DFT results

Formula  System  Functional  Remark  Result
amorphous indium gallium zinc oxide with an atomic ratio of In:Ga:Zn = 5:1:3  O atom (bonded to 1 In, 1 Ga and 1 Zn; 3.51 Å from the defect) at an O vacancy (charge +2; the missing O was bonded to 4 In; nearest metals In at 2.1 Å, In at 2.4 Å, In at 2.5 Å, In at 2.6 Å and Zn at 3.7 Å)  HSE06 on r2SCAN geometries  such values missed their lab check; a learned potential made the glass  oxygen-17 quadrupolar coupling C_Q 5.66 MHz
amorphous indium gallium zinc oxide with an atomic ratio of In:Ga:Zn = 1:1:2  O atom (bonded to 1 In and 3 Zn; 3.04 Å from the defect) at an O vacancy holding two H (charge +2; as one H on metal and a hydroxyl; the missing O was bonded to 2 In and 2 Zn; nearest metals Zn at 1.8 Å, In at 2.1 Å, In at 2.4 Å, Zn at 3.0 Å and Ga at 3.4 Å)  LAK on r2SCAN geometries  such values missed their lab check; a learned potential made the glass; the sign means little, as η is near 1  oxygen-17 quadrupolar coupling C_Q 1.26 MHz
amorphous InGaZnO4 (cooled at 3 K/ps)  O atom (bonded to 3 Ga; 2.78 Å from the defect) at an O vacancy holding one H (charge -1; as H on metal; the missing O was bonded to 3 Ga; nearest metals Ga at 1.9 Å, Ga at 2.4 Å, Ga at 2.5 Å, Ga at 2.7 Å and Zn at 3.4 Å)  r2SCAN  such values missed their lab check; a learned potential made the glass; it may ionize in a larger cell; metals trap two of the electrons, and in HSE06 such forms are almost never as stable as charge +1  oxygen-17 quadrupolar coupling C_Q 4.60 MHz; EFG tensor asymmetry 0.85
amorphous In-Ga oxide (In:Ga = 2:1)  O atom (bonded to 4 In; 2.59 Å from the defect) at interstitial H (charge -1; as H on metal; nearest metals In at 1.9 Å, In at 1.9 Å, Ga at 2.5 Å, Ga at 2.6 Å and In at 3.2 Å)  LAK on r2SCAN geometries  such values missed their lab check; a learned potential made the glass; usually not the lowest form at this charge; includes a lasting rearrangement of the glass  oxygen-17 quadrupolar coupling C_Q -1.96 MHz
non-crystalline In-Ga oxide of metal composition In:Ga = 1:1  O atom (bonded to 2 In and 2 Ga; to 2 In and 1 Ga without the defect; 2.58 Å from the defect) at interstitial H (charge -1; as H on metal; nearest metals In at 1.9 Å, In at 2.0 Å, Ga at 2.6 Å, In at 2.9 Å and Ga at 3.4 Å)  r2SCAN  such values missed their lab check; a learned potential made the glass; usually not the lowest form at this charge; includes a lasting rearrangement of the glass  oxygen-17 quadrupolar coupling C_Q -2.87 MHz; EFG tensor asymmetry 0.89
amorphous indium gallium zinc oxide with an atomic ratio of In:Ga:Zn = 3:1:1  O atom (bonded to 1 In, 1 Ga and 1 Zn; 2.00 Å from the defect) at interstitial H (charge -1; as a hydroxyl; nearest metals Ga at 2.4 Å, Zn at 2.7 Å, Ga at 2.8 Å, Zn at 2.8 Å and Zn at 3.0 Å)  HSE06 on r2SCAN geometries  such values missed their lab check; a learned potential made the glass; it may ionize in a larger cell; metals trap two of the electrons, and in HSE06 such forms are almost never as stable as charge +1; includes a lasting rearrangement of the glass  oxygen-17 quadrupolar coupling C_Q 4.03 MHz
amorphous indium gallium zinc oxide with an atomic ratio of In:Ga:Zn = 2:2:1  O atom (bonded to 2 In and 1 Ga at 1.93 to 2.14 Å), defect-free, quenched sample 4  HSE06 on r2SCAN geometries  such values missed their lab check; a learned potential made the glass  oxygen-17 quadrupolar coupling C_Q 5.31 MHz
non-crystalline In-Ga oxide of metal composition In:Ga = 3:1  O atom (bonded to 3 In and 1 Ga at 2.10 to 2.41 Å), defect-free, quenched sample 4  LAK on r2SCAN geometries  such values missed their lab check; a learned potential made the glass  oxygen-17 quadrupolar coupling C_Q 3.55 MHz